Calculated properties

| Compound | Symmetry | Case | Theory | Result |
|---|---|---|---|---|
| V4N3 | - | (100)-oriented film, ≈8 Å thick, V → Nb substitution at the outermost V sites | BEEF-vdW | average DOS within approximately ±0.2 eV of the Fermi level 0.699 states/eV per atom |
| (001)-oriented orthorhombic Pu2Pt surface | #62 | 4.6-Å-thick slab | PBEsol | average DOS within approximately ±0.2 eV of the Fermi level 6.265 states/eV per atom; degree of spin polarisation around E_F 90.92 %; largest local magnetic moment (spin contribution) 5.007 μ_B |